When Al5N4As in Imm2, orthorhombic is calculated with PET-OMat-S (machine-learned potential), the bulk modulus is 147 GPa. When CrMo2Co6Zn3 in Cmmm is calculated with SevenNet-l3i5 (machine-learned potential), the bulk modulus is 193 GPa. We ran PBEsol on In2Ga3N5 in I-4m2, tetragonal and found that its bulk modulus is 164 GPa. When RhB in P63/mmc is calculated with PET-OMAD-S (machine-learned potential), the bulk modulus is 290 GPa.